La2C2As4ClF (space group Pm)
functional: r2SCANh
calculated band gap: 0.83 eV

Cu2MnHfS4 (space group I-42m, tetragonal), -1% (010) biaxial strain
functional: vdW-DF-C09
calculated band gap: 1.21 eV

orthorhombic CHN
functional: HSE06+D3
calculated band gap: 8.06 eV

CdGeTe2 (space group P4/mmm)
functional: HSE06
calculated band gap: 0.00 eV

NaMgSb (space group P4/nmm)
functional: PBEsol
calculated band gap: 1.01 eV

SrNi3B (space group Imma, orthorhombic)
functional: PBEsol
calculated band gap: 0.00 eV

CaGeBr6 (space group Fm-3m, cubic), at the lattice parameters of SrGeBr6
functional: PBEsol
calculated band gap: 0.00 eV

CaMg2CdTe3Se (space group Fmm2, orthorhombic)
functional: HSE06
calculated band gap: 1.07 eV

Mg2Hg6S5Se3 (space group P3m1, trigonal), -2.4% (11-20) biaxial strain
functional: HSE06
calculated band gap: 0.34 eV

Cu4Zn2SiGeS4Te4 (space group Amm2, orthorhombic)
functional: HSE06
calculated band gap: 0.56 eV

Cs2PbCl5Br (space group I4mm)
functional: HSE06
calculated band gap: 2.42 eV

VS (space group P63mc, hexagonal), FM configuration
functional: HSE06
calculated band gap: 0.00 eV

GdAgS2 (space group I41md, tetragonal)
functional: BEEF-vdW
calculated band gap: 0.78 eV

AsOF (space group Cc, monoclinic), +2% (100) biaxial strain
functional: HSE06+D3
calculated band gap: 5.57 eV

ZrSnTe4 (space group Imm2)
functional: HSE06
calculated band gap: 0.00 eV

NiPt3S4 (space group Fmmm)
functional: PBEsol+DMFT
calculated band gap: 0.00 eV

ScIn2Al2N5 (space group R3m, rhombohedral), R3m chemical order, 40% hetero-pairs
functional: HSE06
calculated band gap: 2.30 eV

AlSeCl (space group Pmmn), at 1.5 GPa
functional: HSE06+D3
remark: doubtful: two programs disagree under rev-vdW-DF2
calculated band gap: 2.02 eV

MgHgZn2Te4 (space group Aem2, orthorhombic)
functional: HSE06
calculated band gap: 1.65 eV

MgZn7O8 (space group Cm)
functional: r2SCAN
calculated band gap: 1.53 eV

CdB2O3F2 (space group P31m, trigonal)
functional: HSE06
calculated band gap: 4.84 eV

Ba2MgN6C6O6 (space group R-3, rhombohedral)
functional: HSE06
calculated band gap: 5.74 eV

Zr2TaSb (space group P4/mmm)
functional: HSE06
calculated band gap: 0.00 eV

GaSeBr7 (space group Pc, monoclinic), uniaxial strain ∥ [100]: +2%
functional: evGW0@r2SCAN
calculated band gap: 4.28 eV

W4BC (space group P2/c), +1.5% biaxial strain in the (100) plane, other dimensions held
functional: PBEsol
calculated band gap: 0.00 eV

Hf3PtSe8 (space group P1), -3% biaxial strain in the (001) plane
functional: HSE06+D3
calculated band gap: 0.80 eV

InGa4P2As3 (space group Imm2), -3% uniaxial strain along [010], other dimensions held
functional: HSE06
calculated band gap: 1.66 eV

YAlCl6 (space group C2, monoclinic)
functional: PBEsol0
calculated band gap: 6.65 eV

Zr3PtS6Se2 (space group P3m1, trigonal)
functional: HLE17
calculated band gap: 0.54 eV

TiSnTeS3, ultrathin sheet
functional: TASK
calculated band gap: 0.00 eV

Ba2PdAg3Ga4 (space group P-4m2, tetragonal)
functional: HSE12s
calculated band gap: 0.00 eV

Ag2ZnGa2S5 (space group Cm, monoclinic), -1% (001) biaxial strain
functional: HSE06
calculated band gap: 1.72 eV